In₄Mg₃Li₄Cl₁₄ (space group #65) | r²SCAN+rVV10 | heat of formation -1.8 eV atom⁻¹
PbS (space group P63/mmc) | r²SCAN | heat of formation -0.6 eV atom⁻¹ [experimental value: PbS (rock-salt, Fm-3m): formation enthalpy -98 kJ/mol]
Sn₂AlHo₂ (space group #127) | r²SCAN | heat of formation -0.6 eV atom⁻¹
A15 AlMo₃ | r²SCAN | heat of formation -0.3 eV atom⁻¹
Ta₂CuSe₅ (space group #63) | r²SCAN+rVV10 | heat of formation -0.7 eV atom⁻¹
LiBrCl₂ (space group #166) | r²SCAN | heat of formation -1.0 eV atom⁻¹
TcRe₃ (space group #194) | r²SCAN | heat of formation 0.0 eV atom⁻¹
InPb₂Se₂Br (space group #44) | r²SCAN | heat of formation -0.6 eV atom⁻¹
BSCl (space group #14) | r²SCAN+rVV10 | heat of formation -0.8 eV atom⁻¹
magnesium metagermanate (MgGeO₃) (space group #51) | r²SCAN | heat of formation -2.3 eV atom⁻¹ [experimental value: MgGeO3 (phase not stated): formation enthalpy -1208.3 kJ/mol (298 K)]
LuBF₆ (space group #111) | r²SCAN | heat of formation -3.7 eV atom⁻¹
SnBiTe (space group #129) | r²SCAN+rVV10 | heat of formation -0.1 eV atom⁻¹
HgEr₄Pb₄Te₁₁ (space group #12) | GGA-PBEsol | heat of formation -0.8 eV atom⁻¹
HgKCl (space group #129) | r²SCAN+rVV10 | heat of formation -1.4 eV atom⁻¹
titanium nitride fluoride (TiNF) (space group #129) | r²SCAN+D4 | heat of formation -2.4 eV atom⁻¹
Na2Ca2NCl3 (space group R-3m) | r²SCAN | heat of formation -1.9 eV atom⁻¹
Be₂LiKF₆ (space group #2) | r²SCAN+rVV10 | heat of formation -3.3 eV atom⁻¹
B1 caesium iodide | r²SCAN | heat of formation -1.8 eV atom⁻¹ [experimental value: CsI (Pm-3m): formation enthalpy -337 kJ/mol (298 K)]
CuSi₂P₃ (space group #36) | r²SCAN+rVV10 | heat of formation -0.3 eV atom⁻¹
beryllium difluoride (BeF₂) (space group #175) | r²SCAN+rVV10 | heat of formation -3.5 eV atom⁻¹ [experimental value: BeF2 (phase not stated): formation enthalpy -1026.8 kJ/mol (298 K)]
magnesium chlorite (Mg(ClO₂)₂) (space group #11) | r²SCAN+rVV10 | heat of formation -0.7 eV atom⁻¹
In₅CoY (space group #123) | r²SCAN | heat of formation -0.3 eV atom⁻¹
silver monoiodide (AgI) (space group #216) | r²SCAN+rVV10 | heat of formation -0.2 eV atom⁻¹ [experimental value: formation enthalpy -14.91 kcal/mol (zinc blende (γ))]
RhV (space group #65) | GGA-PBE | heat of formation -0.4 eV atom⁻¹
Sc2SiH2 (space group P-3m1) | r²SCAN | heat of formation -0.6 eV atom⁻¹
NbSiSb (space group #129) | r²SCAN | heat of formation -0.5 eV atom⁻¹
Ba4PtHg3 (space group Im-3m) | r²SCAN+rVV10 | heat of formation -0.6 eV atom⁻¹
LaSnH (space group Cmcm) | r²SCAN | heat of formation -0.8 eV atom⁻¹
samarium orthochromite (SmCrO₃) (space group #62) | r²SCAN | heat of formation -3.2 eV atom⁻¹
PbLa (space group #47) | r²SCAN | heat of formation -0.7 eV atom⁻¹
YbZnGaH (space group P4/nmm) | r²SCAN | heat of formation -0.5 eV atom⁻¹
BiCs₂Cl₃F₂ (space group #63) | r²SCAN+rVV10 | heat of formation -2.2 eV atom⁻¹